Calculated properties

We ran PET-MAD-S 1.6 (machine-learned potential) on L12-ordered Au3Cu (biaxially strained by +1% in the (110) plane) and found that its lowest optical phonon at the zone centre (negative if imaginary) is 71.69 cm⁻¹. We ran PBEsol on chalcopyrite MgSiAs2 in I-42d (biaxially strained by -2% in the (110) plane) and found that its lowest optical phonon at the zone centre (negative if imaginary) is 65.65 cm⁻¹, its mean lattice thermal conductivity at 300 K is 8.985 W/(m K), its lattice thermal conductivity across the c axis at 300 K is 9.345 W/(m K), its lattice thermal conductivity along the c axis at 300 K is 8.264 W/(m K) and its mean lattice thermal conductivity at 300 K with a single isotope of each element is 9.073 W/(m K). We ran HSE06 on NiCu2 in I4/mmm and found that its lowest optical phonon at the zone centre (negative if imaginary) is 150.1 cm⁻¹. When YPt2Zn in P4/mmm is calculated with HISS, the lowest optical phonon at the zone centre (negative if imaginary) is 43.13 cm⁻¹. When Ge9C in R3m (uniaxial [0001] strain of +1.6%, laterally clamped) is calculated with PET-OMAD-S (machine-learned potential), the lowest optical phonon at the zone centre (negative if imaginary) is 43.33 cm⁻¹. We ran r2SCAN on LuAg2GaS4 in I-4 and found that its lowest optical phonon at the zone centre (negative if imaginary) is 28.56 cm⁻¹. We ran HSE06 on ordered Cd0.5Hg0.25Zn0.25Se0.75S0.25 in Pmm2 (biaxially strained by -2.4% in the (001) plane) and found that its lowest optical phonon at the zone centre (negative if imaginary) is 24.82 cm⁻¹. When WSe3 in Im-3 (biaxially strained by -1% in the (001) plane) is calculated with MACE-MPA-0 (machine-learned potential), the lowest optical phonon at the zone centre (negative if imaginary) is 43.52 cm⁻¹. When K2Mg2PSb in P4mm is calculated with PET-MAD-S 1.6 (machine-learned potential), the lowest optical phonon at the zone centre (negative if imaginary) is 89.36 cm⁻¹, the mean lattice thermal conductivity at 300 K is 3.162 W/(m K), the lattice thermal conductivity across the c axis at 300 K is 4.007 W/(m K), the lattice thermal conductivity along the c axis at 300 K is 1.471 W/(m K) and the mean lattice thermal conductivity at 300 K with a single isotope of each element is 3.204 W/(m K). We ran r2SCAN on HfNb in Fd-3m and found that its lowest optical phonon at the zone centre (negative if imaginary) is -31.18 cm⁻¹. We ran LDA on MgCdS2 in R-3m and found that its lowest optical phonon at the zone centre (negative if imaginary) is 63.32 cm⁻¹. We ran r2SCAN on Y2N in R-3m and found that its lowest optical phonon at the zone centre (negative if imaginary) is 135.2 cm⁻¹, its resistivity from phonons at 300 K (in the basal plane) is 35.52 μΩ cm, its resistivity from phonons at 300 K (along c) is 123.1 μΩ cm, its electron-phonon coupling constant λ is 0.480 and its electrons' mean free path at 300 K is 3.744 nm. When Zr2N2O in I4/mmm is calculated with LDA, the lowest optical phonon at the zone centre (negative if imaginary) is 164.2 cm⁻¹. We ran PET-OMat-S (machine-learned potential) on Al3P2As in I-4m2 ((001) in-plane biaxial strain of +1.5%, no out-of-plane cell relaxation) and found that its lowest optical phonon at the zone centre (negative if imaginary) is 107.7 cm⁻¹. We ran HSE06 on Ni2CuGa in P4/mmm (+6.75% shear strain between [110] and [001]) and found that its lowest optical phonon at the zone centre (negative if imaginary) is 144.7 cm⁻¹. When ordered In0.8Ga0.2P in Imm2 is calculated with r2SCAN, the lowest optical phonon at the zone centre (negative if imaginary) is 58.79 cm⁻¹, the mean lattice thermal conductivity at 300 K is 36.12 W/(m K) and the mean lattice thermal conductivity at 300 K with a single isotope of each element is 36.63 W/(m K). We ran PBEsol on Be2C3 in Pnnm (uniaxial [010] strain of +1.2%) and found that its lowest optical phonon at the zone centre (negative if imaginary) is 253.8 cm⁻¹, its mean electronic relative permittivity is 7.550 and its long-wavelength refractive index (mean over directions) is 2.748. We ran PBEsol on Al2SnSe in I-42d and found that its lowest optical phonon at the zone centre (negative if imaginary) is 59.26 cm⁻¹. When Ba2AuAs in Fm-3m is calculated with r2SCAN, the lowest optical phonon at the zone centre (negative if imaginary) is 56.80 cm⁻¹, the mean lattice thermal conductivity at 300 K is 1.025 W/(m K) and the mean lattice thermal conductivity at 300 K with a single isotope of each element is 1.026 W/(m K). When pyrite-type GeN2 in Pa-3 (at a pressure of 15 GPa) is calculated with PBEsol, the lowest optical phonon at the zone centre (negative if imaginary) is 227.4 cm⁻¹, the mean electronic relative permittivity is 6.906, the long-wavelength refractive index (mean over directions) is 2.628 and the birefringence (extraordinary less ordinary index) is 0.000. When MgNbVO2F8 in Cm (uniaxial [100] strain of +3.6%) is calculated with MACE-MPA-0+D3(BJ) (machine-learned potential), the lowest optical phonon at the zone centre (negative if imaginary) is 55.91 cm⁻¹. We ran r2SCAN on Ba4As2HBr in R-3m and found that its lowest optical phonon at the zone centre (negative if imaginary) is 31.44 cm⁻¹, its mean electronic relative permittivity is 5.811 and its long-wavelength refractive index (mean over directions) is 2.410. We ran PBEsol on HfTaTi2N4 in Pmmm and found that its lowest optical phonon at the zone centre (negative if imaginary) is 118.0 cm⁻¹. We ran PET-OMat-S (machine-learned potential) on ordered Mg0.2Hg0.8Se0.8Te0.2 in I-4m2 (biaxially strained by +1.2% in the (001) plane) and found that its lowest optical phonon at the zone centre (negative if imaginary) is 18.64 cm⁻¹.